Computed values

[PBEsol+U] BaLaO5Zr2 (P4/mmm, #123), on the lattice of BaLaTi2O5: density of states within about 0.2 eV of the Fermi level = 0.207 states/eV per atom
[DFT (LDA)] AlC2Nb4Ru (P-6m2, #187): density of states within about 0.2 eV of the Fermi level = 0.479 states/eV per atom
[hybrid DFT (HSE06)] In2Te (Cmcm, #63), +2% biaxial strain in the (100) plane, other dimensions held: density of states within about 0.2 eV of the Fermi level = 0.277 states/eV per atom, energy relative to the unstrained cell = 3.723 meV/atom, mean in-plane stress, positive in tension = 0.939 GPa
[mBEEF] AlAsGa3Sb3 (P3m1, #156): density of states within about 0.2 eV of the Fermi level = 0.030 states/eV per atom
[hybrid DFT (HSE06)] BaScZn2Ge2 (P-3m1): density of states within about 0.2 eV of the Fermi level = 0.469 states/eV per atom
[r2SCAN+SOC] full-Heusler Fe2MnSi: density of states within about 0.2 eV of the Fermi level = 0.914 states/eV per atom, largest spin moment on one atom = 2.885 μB, largest orbital moment on one atom, in size = 0.021 μB
[DFT (r2SCAN)] CaScSe2 (P4/mmm): density of states within about 0.2 eV of the Fermi level = 0.427 states/eV per atom, mean Fermi velocity = 5.515 10⁵ m/s, Drude plasma energy (mean over directions) = 4.091 eV, Drude plasma energy (in the basal plane) = 4.143 eV, Drude plasma energy (along c) = 3.985 eV, resistivity times mean free path, ρλ (mean over directions) = 17.66 10⁻¹⁶ Ω m²
[rev-vdW-DF2] Zn5Se4Te (C2/m): density of states within about 0.2 eV of the Fermi level = 0.203 states/eV per atom
[WC] CaMgLa2 (Fm-3m): density of states within about 0.2 eV of the Fermi level = 0.973 states/eV per atom, mean Fermi velocity = 3.533 10⁵ m/s
[DFT (LDA)] B2 YZn (Pm-3m), at 1 GPa: density of states within about 0.2 eV of the Fermi level = 1.182 states/eV per atom, mean Fermi velocity = 2.714 10⁵ m/s
[DFT (LDA)] Cu3S2 (R32, #155), on the lattice of Pd3S2: density of states within about 0.2 eV of the Fermi level = 1.036 states/eV per atom
[rev-vdW-DF2] In3Te4 (R-3m, #166), -0.75% uniaxial strain along [1-100]: density of states within about 0.2 eV of the Fermi level = 0.223 states/eV per atom
[r2SCAN-L] B2 CoGa (Pm-3m), +3% biaxial strain in the (111) plane: density of states within about 0.2 eV of the Fermi level = 0.737 states/eV per atom, mean Fermi velocity = 2.446 10⁵ m/s, energy relative to the unstrained cell = 22.06 meV/atom, mean in-plane stress, positive in tension = 10.64 GPa
[DFT (PBEsol)] VTaP2 (P-3m1): density of states within about 0.2 eV of the Fermi level = 0.504 states/eV per atom, mean Fermi velocity = 2.660 10⁵ m/s, shear modulus (Hill average) = 121.3 GPa, Young's modulus (Hill average) = 302.5 GPa, elastic constant C11 = 269.0 GPa, elastic constant C12 = 119.9 GPa
[mBEEF] Al4Li3SiSr2 (P-4m2, #115), on the lattice of Sr2Zn3Al4Si: density of states within about 0.2 eV of the Fermi level = 0.388 states/eV per atom
[DFT (r2SCAN)] CaIn2Mg4Sn2Sr (Amm2, #38): density of states within about 0.2 eV of the Fermi level = 0.247 states/eV per atom
[DFT (PBEsol)] LuPd2Ga2 (I4/mmm), on the lattice of LuPd2Si2: density of states within about 0.2 eV of the Fermi level = 0.577 states/eV per atom, Drude plasma energy (mean over directions) = 5.114 eV, Drude plasma energy (in the basal plane) = 4.805 eV, Drude plasma energy (along c) = 5.681 eV, resistivity times mean free path, ρλ (mean over directions) = 11.51 10⁻¹⁶ Ω m², resistivity times mean free path, ρλ (in the basal plane) = 11.31 10⁻¹⁶ Ω m²
[DFT (PBEsol)] ordered Mo0.25W0.75 (Immm, #71), +1% biaxial strain in the (010) plane: density of states within about 0.2 eV of the Fermi level = 0.492 states/eV per atom, mean Fermi velocity = 7.244 10⁵ m/s, energy relative to the unstrained cell = 5.063 meV/atom, mean in-plane stress, positive in tension = 5.147 GPa
[DFT (LDA)] V2Re (P-3m1): density of states within about 0.2 eV of the Fermi level = 0.584 states/eV per atom, mean Fermi velocity = 5.473 10⁵ m/s
[revTPSS] layered LiMoO2 (R-3m, #166), at 6 GPa: density of states within about 0.2 eV of the Fermi level = 0.240 states/eV per atom, mean Fermi velocity = 6.590 10⁵ m/s
[DFT (r2SCAN)] Mg2PdPtSi4Sr2 (C222, #21), +0.75% biaxial strain in the (100) plane: density of states within about 0.2 eV of the Fermi level = 0.306 states/eV per atom, energy relative to the unstrained cell = 1.122 meV/atom, mean in-plane stress, positive in tension = 1.288 GPa
[MVS] B4Cr (Immm, #71): density of states within about 0.2 eV of the Fermi level = 0.102 states/eV per atom
[DFT (LDA)] Al3CoGe2Sc3 (P-62m, #189), +1% biaxial strain in the (10-10) plane: density of states within about 0.2 eV of the Fermi level = 0.322 states/eV per atom, energy relative to the unstrained cell = 2.541 meV/atom, mean in-plane stress, positive in tension = 2.447 GPa
[DFT (r2SCAN)] NTi (P-6m2, #187): density of states within about 0.2 eV of the Fermi level = 0.445 states/eV per atom, mean Fermi velocity = 2.925 10⁵ m/s, spin polarisation near the Fermi level = 39.65 %, largest spin moment on one atom = 0.618 μB, energy relative to the rocksalt structure = 340.1 meV/atom